r2SCAN molecular dynamics gives the P primary knock-on atom (PKA) in GaP [F-43m, cubic] (PKA coordinated by 4 Ga, 144-atom supercell, 0 K, recoil direction [0.17 -1 0.01], 48° from the direction to a bonded neighbor, impact parameter 1.6 Å with the Ga atom 4.2 Å ahead) a largest single-atom E_kin excluding the struck atom, following a recoil of 6.91 eV of 1.0 eV, a largest single-atom E_kin excluding the struck atom, following a recoil of 9.95 eV of 1.6 eV, a largest single-atom E_kin excluding the struck atom, following a recoil of 11.9 eV of 1.5 eV, a largest single-atom E_kin excluding the struck atom, following a recoil of 14.3 eV of 1.5 eV, a largest single-atom E_kin excluding the struck atom, following a recoil of 15.7 eV of 2.3 eV and a largest single-atom E_kin excluding the struck atom, following a recoil of 17.2 eV of 1.8 eV.
r2SCAN molecular dynamics gives the As primary knock-on atom (PKA) in AlAs [F-43m, cubic] (144-atom cell, T = 0 K, struck atom bound to 4 Al atoms, initial momentum tilted about 3° from [110] and 33° from the direction of a bonding partner, As atom 4.0 Å forward along the recoil axis at a lateral offset of 0.2 Å) a largest single-atom E_kin excluding the struck atom, following a recoil of 20.6 eV of 4.5 eV, a largest single-atom E_kin excluding the struck atom, following a recoil of 24.8 eV of 6.0 eV, a largest single-atom E_kin excluding the struck atom, following a recoil of 29.7 eV of 8.7 eV, a largest single-atom E_kin excluding the struck atom, following a recoil of 32.6 eV of 10.3 eV and a largest single-atom E_kin excluding the struck atom, following a recoil of 35.7 eV of 12.2 eV.